First-principles data

Task: estimate the r2SCAN+rVV10 result for NbHBr₆ (No. 2).
Answer: ⟨V_Bader⟩(Nb) 12.2 Å³, ⟨V_Bader⟩(H) 3.5 Å³ and ⟨V_Bader⟩(Br) 34.8 Å³

Q: What does r2SCAN+U give for Pu₂SrRbI₈ (No. 10)?
A: The ⟨V_Bader⟩(Rb) is 29.5 Å³, the ⟨V_Bader⟩(Sr) is 21.3 Å³, the ⟨V_Bader⟩(Pu) is 25.3 Å³ and the ⟨V_Bader⟩(I) is 57.5 Å³.

Q: What does r²SCAN give for RaYbAgS3 (C2/m)?
A: The ⟨V_Bader⟩(Ag) is 21.0 Å³, the ⟨V_Bader⟩(Ra) is 29.5 Å³, the ⟨V_Bader⟩(Yb) is 15.0 Å³ and the ⟨V_Bader⟩(S) is 28.6 Å³.

Task: estimate the r2SCAN+rVV10 result for MgSrSb₂ (No. 62).
Answer: ⟨V_Bader⟩(Sr) 20.9 Å³, ⟨V_Bader⟩(Mg) 7.2 Å³ and ⟨V_Bader⟩(Sb) 45.6 Å³

Task: estimate the r²SCAN result for SnInCaSr (No. 216).
Answer: ⟨V_Bader⟩(Sr) 20.6 Å³, ⟨V_Bader⟩(Ca) 16.2 Å³, ⟨V_Bader⟩(In) 40.5 Å³ and ⟨V_Bader⟩(Sn) 46.0 Å³

Q: What does r²SCAN give for LiPmSe2 (R-3m)?
A: The ⟨V_Bader⟩(Li) is 4.2 Å³, the ⟨V_Bader⟩(Pm) is 18.9 Å³ and the ⟨V_Bader⟩(Se) is 37.6 Å³.

Q: What does r²SCAN give for GaNi₂Y₄Ge₄ (No. 12)?
A: The ⟨V_Bader⟩(Y) is 15.8 Å³, the ⟨V_Bader⟩(Ni) is 15.9 Å³, the ⟨V_Bader⟩(Ga) is 25.5 Å³ and the ⟨V_Bader⟩(Ge) is 23.1 Å³.

Q: What does r²SCAN give for Ca2Ru3O8 (C2/m)?
A: The ⟨V_Bader⟩(Ca) is 12.5 Å³, the ⟨V_Bader⟩(Ru) is 11.2 Å³ and the ⟨V_Bader⟩(O) is 13.5 Å³.

Task: estimate the r²SCAN result for Ca3Pd6Ga2 (Im-3m).
Answer: ⟨V_Bader⟩(Ca) 15.1 Å³, ⟨V_Bader⟩(Pd) 21.4 Å³ and ⟨V_Bader⟩(Ga) 18.5 Å³

Task: estimate the r2SCAN+rVV10 result for C₁₀H₁₂N₈O₄ (No. 15).
Answer: ⟨V_Bader⟩(C) 7.0 Å³, ⟨V_Bader⟩(H) 2.8 Å³, ⟨V_Bader⟩(O) 16.8 Å³ and ⟨V_Bader⟩(N) 17.1 Å³

Q: What does r2SCAN+U+rVV10 give for Cs2WBr4F2 (C2/m)?
A: The ⟨V_Bader⟩(Cs) is 36.8 Å³, the ⟨V_Bader⟩(W) is 13.3 Å³, the ⟨V_Bader⟩(Br) is 36.5 Å³ and the ⟨V_Bader⟩(F) is 17.5 Å³.

Q: What does r2SCAN+rVV10 give for AuSeO₃ (No. 2)?
A: The ⟨V_Bader⟩(Au) is 20.8 Å³, the ⟨V_Bader⟩(Se) is 15.8 Å³ and the ⟨V_Bader⟩(O) is 14.7 Å³.